Calculated properties

zinc-blende aluminum phosphide, lanthanum substitutional on aluminum (La_Al), neutral point defects, number density 1·10²⁰ cm⁻³
functional: r2SCAN + T-matrix and Boltzmann transport
remark: this method missed its lab check
lattice contribution to the thermal conductivity at 200 K: 47.1 W/(m·K)
lattice contribution to the thermal conductivity at 400 K: 31.5 W/(m·K)
lattice contribution to the thermal conductivity at 600 K: 23.6 W/(m·K)

B3 aluminum arsenide, interstitial fluorine (F_i), charge state -1, free-carrier scattering neglected, defect concentration 1 × 10²⁰ cm⁻³
functional: PBEsol (partly with r2SCAN force constants) + T-matrix and Boltzmann transport
remark: the same calculation in r2SCAN missed its lab check on dopants that give free carriers; the defect's scattering is probably a little low
lattice contribution to the thermal conductivity at 200 K: 48.6 W/(m·K)
lattice contribution to the thermal conductivity at 400 K: 27.3 W/(m·K)
lattice contribution to the thermal conductivity at 600 K: 19.0 W/(m·K)

3C-silicon carbide, magnesium substitutional on carbon (Mg_C), spin-1/2 defects of charge +1 at 1×10²⁰ cm⁻³, off-site Mg in a vacancy-interstitial-type geometry, free-carrier scattering omitted
functional: HSE06 (partly with r2SCAN force constants) + T-matrix and Boltzmann transport
remark: the same calculation in r2SCAN missed its lab check on dopants that give free carriers; the defect's scattering is probably a little low; leaves out scattering by the defect's spin or reorientation; may not be converged in the phonon mesh; rough, as its electronic state depends on the k-points
lattice contribution to the thermal conductivity at 200 K: 206 W/(m·K)
lattice contribution to the thermal conductivity at 400 K: 130 W/(m·K)
lattice contribution to the thermal conductivity at 600 K: 99.0 W/(m·K)

β-silicon nitride (No. 176), hafnium substitutional on silicon (Hf_Si), -2 charge state, 1 × 10²⁰ defects per cm³, excluding scattering by free carriers, isotropic average
functional: r2SCAN + T-matrix and Boltzmann transport
remark: this method missed its lab check on dopants that give free carriers; the defect's scattering is probably a little low; this method makes the pure crystal's conductivity far too high
lattice contribution to the thermal conductivity at 200 K: 61.1 W/(m·K)
lattice contribution to the thermal conductivity at 400 K: 40.6 W/(m·K)
lattice contribution to the thermal conductivity at 600 K: 31.9 W/(m·K)

zinc-blende GeSi (F-43m), interstitial C, ordered model, charge +1, 1 unpaired electron, no free-carrier scattering, 1e20 defects/cm³
functional: r2SCAN + T-matrix and Boltzmann transport
remark: this method missed its lab check on dopants that give free carriers; leaves out scattering by the defect's spin or reorientation; the real, disordered material conducts heat much less well
lattice contribution to the thermal conductivity at 200 K: 63.5 W/(m·K)
lattice contribution to the thermal conductivity at 400 K: 37.4 W/(m·K)
lattice contribution to the thermal conductivity at 600 K: 28.2 W/(m·K)

indium gallium zinc oxide (No. 160), lead substitutional on gallium (Pb_Ga), ordered cell, q = +1, no phonon-electron scattering, n_def = 1e20 cm⁻³, isotropic average
functional: HSE06 (partly with r2SCAN force constants) + T-matrix and Boltzmann transport
remark: the same calculation in r2SCAN missed its lab check on dopants that give free carriers; the defect's scattering is probably a little low; the real, disordered material conducts heat much less well
lattice contribution to the thermal conductivity at 200 K: 29.4 W/(m·K)
lattice contribution to the thermal conductivity at 400 K: 13.9 W/(m·K)
lattice contribution to the thermal conductivity at 600 K: 9.25 W/(m·K)

diamond-cubic germanium, substitutional cobalt atom (Co_Ge), charge-neutral paramagnetic centers with 1 unpaired electron, N_def = 1×10^20 cm^-3
functional: PBEsol (partly with r2SCAN force constants) + T-matrix and Boltzmann transport
remark: the same calculation in r2SCAN missed its lab check; leaves out scattering by the defect's spin or reorientation; from a small supercell, whose images affect the defect strongly; the host's gap nearly or wholly closes in this functional; sensitive to a small gap between the defect's levels
lattice contribution to the thermal conductivity at 200 K: 41.3 W/(m·K)
lattice contribution to the thermal conductivity at 400 K: 23.2 W/(m·K)
lattice contribution to the thermal conductivity at 600 K: 16.1 W/(m·K)

wurtzite AlN (P63mc), Co on Al's site, charge +2, no free-carrier scattering, 1e20 defects/cm³, averaged over directions
functional: PBEsol (partly with r2SCAN force constants) + T-matrix and Boltzmann transport
remark: the same calculation in r2SCAN missed its lab check on dopants that give free carriers; the defect's scattering is probably a little low; from a small supercell, whose images affect the defect strongly
lattice contribution to the thermal conductivity at 200 K: 246 W/(m·K)
lattice contribution to the thermal conductivity at 400 K: 120 W/(m·K)
lattice contribution to the thermal conductivity at 600 K: 83.0 W/(m·K)

monoclinic hafnium oxide, phosphorus substitutional on oxygen (P_O), 3-fold O site, q = -1, P relaxed off-site, 1e20 cm⁻³ defects, no phonon-carrier scattering, isotropic average
functional: HSE06 (partly with r2SCAN force constants) + T-matrix and Boltzmann transport
remark: the same calculation in r2SCAN missed its lab check on dopants that give free carriers; the defect's scattering is probably a little low; the host's anharmonic force constants fit less well than usual
lattice contribution to the thermal conductivity at 200 K: 14.3 W/(m·K)
lattice contribution to the thermal conductivity at 400 K: 7.85 W/(m·K)
lattice contribution to the thermal conductivity at 600 K: 5.60 W/(m·K)

sphalerite zinc telluride, phosphorus substitutional on zinc (P_Zn), charge state +1, free-carrier scattering neglected, defect concentration 1 × 10²⁰ cm⁻³
functional: PBEsol (partly with r2SCAN force constants) + T-matrix and Boltzmann transport
remark: the same calculation in r2SCAN missed its lab check on dopants that give free carriers; the defect's scattering is probably a little low; from a small supercell, whose images affect the defect strongly
lattice contribution to the thermal conductivity at 200 K: 10.2 W/(m·K)
lattice contribution to the thermal conductivity at 400 K: 6.03 W/(m·K)
lattice contribution to the thermal conductivity at 600 K: 4.26 W/(m·K)

β-gallium oxide (No. 12), niobium substitutional on gallium (Nb_Ga), six-fold coordinated Ga site, charge +1, 1 unpaired spin, without free-carrier scattering, 1e20 cm⁻³, directional average
functional: r2SCAN + T-matrix and Boltzmann transport
remark: this method missed its lab check on dopants that give free carriers; the defect's scattering is probably a little low; leaves out scattering by the defect's spin or reorientation
lattice contribution to the thermal conductivity at 200 K: 27.3 W/(m·K)
lattice contribution to the thermal conductivity at 400 K: 12.5 W/(m·K)
lattice contribution to the thermal conductivity at 600 K: 8.21 W/(m·K)